crystal	symmetry	system	functional	remark	result
beta-tridymite SiO2	P63/mmc	+1.5% shear strain between [1-100] and [11-20]	PBEsol	doubtful	hole effective mass m_h* harmonically averaged over directions 1.461 m_0
HfTaSe4	-	2D sheet, +1.5% biaxial strain in its plane	PBE	-	work function 4.8 eV
cubic copper(I) selenide	Pn-3m, no. 224	-	r2SCAN	-	c11 55.40 GPa; c12 58.04 GPa; c44 0.61 GPa
MgCdF4	Cmmm	on the lattice of MgZnF4	PBE	-	mean NN distance 1.952 angstrom; average distance from the Cd site to its 6 nearest neighbors 2.157 angstrom